Computed values

1. cadmium zeolitic imidazolate framework with chlorine in the 2-position and hydrogen in the 4,5-positions: PBE-D3 bulk modulus B (isotropic strain) 4.88 GPa, static permittivity 2.08, volumetric mass density 1.05 g/cm3
2. (101)-oriented BaNiGa surface [Pnma, No. 62], without spin polarization: DFT (r2SCAN) workfunction 1.9 eV
3. B19 VPt [Pmma], (100) surface: DFT-PBE E_surf 2.1 J m-2
4. CsLaCu2Sb2 [P-3m1], (0001) surface: DFT (r2SCAN) E_surf 0.4 J m-2